1. clean Ni(100), etch step CH3F(g) → CH3 (on 2 Ni) + F (on 2 Ni) (CH3F breaking its C-F bond), 0.96 nm² surface cell: r²SCAN+rVV10 F-C separation at the saddle point (bond broken in the reaction) 1.96 Å, lower bound on the barrier's imaginary frequency along the reaction coordinate at the transition state 517 cm^-1